Calculated properties

formula & space group & method & result \\
\hline
CaZnSbF & P4/nmm, #129 & r²SCAN & maximum phonon wavenumber 381 cm^-1; highest long-wavelength LO phonon frequency ωLO 381 cm^-1; mean vibrational frequency 156 cm^-1; Debye temperature ΘD based on the mean phonon frequency ⟨ω⟩ 299 K; largest phonon DOS gap 0 cm^-1; zero-point vibrational energy 29.0 meV atom⁻¹ \\
PdNb₂O₆ & C2/c, #15 & r²SCAN & maximum phonon wavenumber 917 cm^-1; highest long-wavelength LO phonon frequency ωLO 916 cm^-1; mean vibrational frequency 367 cm^-1; Debye temperature ΘD based on the mean phonon frequency ⟨ω⟩ 703 K; largest phonon DOS gap 0 cm^-1; zero-point vibrational energy 68.2 meV atom⁻¹ \\
KSH & P21/m & r²SCAN & maximum phonon wavenumber 2653 cm^-1; mean vibrational frequency 450 cm^-1; Debye temperature ΘD based on the mean phonon frequency ⟨ω⟩ 864 K; largest phonon DOS gap 2213 cm^-1; zero-point vibrational energy 83.7 meV atom⁻¹; specific heat at constant volume at 298 K 0.851 J/g·K \\
ZrAs2O7 & C2/c & r²SCAN & maximum phonon wavenumber 1020 cm^-1; mean vibrational frequency 413 cm^-1; Debye temperature ΘD based on the mean phonon frequency ⟨ω⟩ 793 K; largest phonon DOS gap 161 cm^-1; zero-point vibrational energy 76.8 meV atom⁻¹; specific heat at constant volume at 298 K 0.505 J/g·K \\
C₂H₆ClCuSe & P2₁/c, #14 & r²SCAN+rVV10 & maximum phonon wavenumber 3173 cm^-1; mean vibrational frequency 1037 cm^-1; Debye temperature ΘD based on the mean phonon frequency ⟨ω⟩ 1990 K; largest phonon DOS gap 1553 cm^-1; zero-point vibrational energy 192.9 meV atom⁻¹; specific heat at constant volume at 298 K 0.660 J/g·K \\
FrCmCl₄ & P1̄, #2 & r²SCAN+rVV10 & maximum phonon wavenumber 266 cm^-1; highest long-wavelength LO phonon frequency ωLO 266 cm^-1; mean vibrational frequency 126 cm^-1; Debye temperature ΘD based on the mean phonon frequency ⟨ω⟩ 242 K; largest phonon DOS gap 0 cm^-1; zero-point vibrational energy 23.5 meV atom⁻¹ \\
Rb₃PdH₅ & P4/mbm, #127 & r²SCAN & maximum phonon wavenumber 1894 cm^-1; mean vibrational frequency 530 cm^-1; Debye temperature ΘD based on the mean phonon frequency ⟨ω⟩ 1017 K; largest phonon DOS gap 739 cm^-1; zero-point vibrational energy 98.6 meV atom⁻¹; specific heat at constant volume at 298 K 0.400 J/g·K \\
Zn2PN3 & Cmc21 & r²SCAN & maximum phonon wavenumber 1095 cm^-1; highest long-wavelength LO phonon frequency ωLO 1095 cm^-1; mean vibrational frequency 467 cm^-1; Debye temperature ΘD based on the mean phonon frequency ⟨ω⟩ 896 K; largest phonon DOS gap 101 cm^-1; zero-point vibrational energy 86.9 meV atom⁻¹ \\